First-principles data

According to RPBE on r2SCAN geometries, one impact of a neutral 50 eV Ar atom on half-monolayer O on Mo(110), (2×1) structure with O in threefold-coordinated hollow sites (incident along the normal, aimed at a point 0.1 Å from the highest Mo atom, on a line that passes 1.77 Å from O 1.1 Å above the top and 1.78 Å from O 1.1 Å above the top, slab at 0 K, at the moment of the greatest force on the projectile) (remark: not checked against measurements; one trajectory, not a mean) has a potential energy (relative to the slab at rest and the projectile far away) of 35.48 eV. At the PBEsol on r2SCAN geometries level, one impact of a neutral 50 eV Ar atom on Si(100)-(2×1), with one F on each dimer atom (incident at 55° from the normal, on a line that passes 1.84 Å from F 1.5 Å above the top and 1.23 Å from F 1.5 Å above the top, slab at 0 K, at the moment of the greatest force on the projectile) (remark: not checked against measurements; one trajectory, not a mean) shows a potential energy (relative to the slab at rest and the projectile far away) of 11.42 eV. According to RPBE on r2SCAN geometries, one impact of a neutral 25 eV Kr atom on clean monoclinic HfO$_{2}$(-111) surface (incident along the normal, aimed at a point 0.1 Å from the highest Hf atom, on a line that passes 1.69 Å from O at the top and 0.10 Å from Hf 0.9 Å below the top, slab at 0 K, at the moment of the greatest force on the projectile) (remark: not checked against measurements; one trajectory, not a mean) has a potential energy (relative to the slab at rest and the projectile far away) of 19.02 eV. At the PBEsol on r2SCAN geometries level, one impact of a neutral 5 eV F atom on a-SiO$_{2}$ surface model carrying 1.4 free OH per square nanometre (incident along the normal, on a line that passes 0.34 Å from O 0.6 Å below the top and 1.46 Å from Si 1.2 Å below the top, slab at 0 K, at the moment of the greatest force on the projectile) (remark: not checked against measurements; one trajectory, not a mean; a learned potential made the glass) shows a potential energy (relative to the slab at rest and the projectile far away) of 1.60 eV. According to RPBE on r2SCAN geometries, one impact of a neutral 25 eV Ar atom on β-Si3N4(0001) with 6.0 NH2 and 6.0 NH per nm², after 4.0 exchanges per nm² of NH2 for Cl (incident along the normal, aimed at a point 0.1 Å from the highest Si atom, on a line that passes 0.53 Å from H 0.8 Å above the top and 0.93 Å from N at the top, slab at 0 K, at the moment of the greatest force on the projectile) (remark: not checked against measurements; one trajectory, not a mean) has a potential energy (relative to the slab at rest and the projectile far away) of 6.69 eV.